Computed values

the Os2Al3-type Ru2Al3(110) / 8 F atoms per nm² / Os2Al3-type Ru2Al3(110) junction, listed from the bottom up, close-packed rows parallel | DFT (r2SCAN) (remark: an idealized interface; a lower structure may exist) | mean Bader net charge q of the F atoms in the interfacial layer -0.97 e | shortest fluorine-aluminum distance 1.75 Å | shortest fluorine-ruthenium distance 2.41 Å